Computed values

Q: What does diffusion Monte Carlo on cohesion (with LDA's fixed nodes) give for Rb2ZrTe3 (P2_1/c)?
A: The DMC cohesive energy is 3.71 eV per atom.

Q: What does r2SCAN give for ordered K0.5Na0.5OH (I4/mcm)?
A: The computed band gap is 4.36 eV.

Q: What does r2SCAN+U give for CuZnW2O8 (P1)?
A: The atomic volume is 11.1 Å3/atom.

Q: What does HSE06 give for Ba2WO5 (P1)?
A: The atomic volume is 19.6 Å3/atom.

Q: What does r2SCAN give for Cu2CdSnSe3S (Cm)?
A: The mass of selenium liberated in step 1 relative to initial sample mass is 15.7 %.

Q: What does AFQMC on cohesion (with the RPA's size correction) give for MgAl2SiN4 (I-42m)?
A: The E_coh (AFQMC) is 5.562 eV per atom and the proportion of the cohesion energy arising from correlation effects is 36 %.

Q: What does r2SCAN give for a (011) slab of FeAlTiO5 (Cmc2_1) (remark: may be polar)?
A: The surface energy σ is 1.13 J/m2.

Task: estimate the r2SCAN+rVV10 result for LiNiSbO4 (P4122).
Answer: density 5.42 g/cm3, energy relative to the most stable decomposition products 4 meV/atom and E_coh 4.64 eV per atom

Q: What does r2SCAN give for Ti5Sn (Cmmm)?
A: The maximum local moment m_max is 0.98 μB, the magnetisation μ0M is 0.00 T, the spin polarization ratio at the Fermi energy (absolute value) is 0.00 % and the lowest energy among non-FM spin configurations, referenced to FM is -40 meV per magnetic atom.

Q: What does r2SCAN give for TiMoB2 (Amm2)?
A: The rigidity modulus is 226 GPa and the modulus of elasticity in tension is 533 GPa.

Q: What does AFQMC on cohesion (with the RPA's size correction) give for ordered MgSiAs0.5P1.5 (C2)?
A: The E_coh (AFQMC) is 3.76 eV per atom and the proportion of the cohesion energy arising from correlation effects is 43 %.

Task: estimate the r2SCAN result for a (301) slab of Fe8Co (I4/mmm).
Answer: surface energy σ 2.58 J/m2

Task: estimate the r2SCAN result for a (10-11) slab of La2PtSi3 (P6/mmm).
Answer: surface energy σ 1.37 J/m2

Q: What does r2SCAN give for CuIn3P2Te2 (P-4m2)?
A: The atomic volume is 27.9 Å3/atom.

Q: What does r2SCANh give for ScInS3 (Fddd) (remark: the crystal is unstable)?
A: The ΔE_rxn for S(s) loss is 0.383 eV per S atom.

Task: estimate the r2SCAN result for V2SnC MAX phase (P63/mmc).
Answer: density 7.14 g/cm3, energy relative to the most stable decomposition products 44 meV/atom, E_coh 5.44 eV per atom and DOS(EF) 0.56 per eV per atom

Task: estimate the r2SCAN result for ErRuGa3 (Pm-3m) (remark: 4f levels left out).
Answer: computed band gap 0.00 eV

Task: estimate the r2SCAN result for YTiSi (P4/nmm).
Answer: maximum local moment m_max 0.70 μB, magnetisation μ0M 0.09 T, spin polarization ratio at the Fermi energy (absolute value) 31 % and lowest energy among non-FM spin configurations, referenced to FM 38 meV per magnetic atom

Q: What does r2SCAN give for Ti2MoAu (P4/mmm)?
A: The enthalpy of formation is -0.37 eV per atom.

Task: estimate the PBE0 result for Al2Si2O7 (C2/c).
Answer: magnetic moment 0.00 Bohr magnetons per atom

Task: estimate the r2SCAN result for ReNi (P4/mmm).
Answer: enthalpy of formation 0.10 eV per atom

Task: estimate the HSE06 result for HfV2O6 (Pbcn) (remark: the magnetic order is undecided).
Answer: maximum local moment m_max 0.75 μB, magnetisation μ0M 0.26 T and lowest energy among non-FM spin configurations, referenced to FM 0.0 meV per magnetic atom

Q: What does r2SCAN+U give for NdFeO3 (Pnma)?
A: The rigidity modulus is 86 GPa and the modulus of elasticity in tension is 222 GPa.

Task: estimate the r2SCAN+U result for Cu7Mn11O24 (P1).
Answer: density 5.44 g/cm3, energy relative to the most stable decomposition products 26 meV/atom and DOS(EF) 0.18 per eV per atom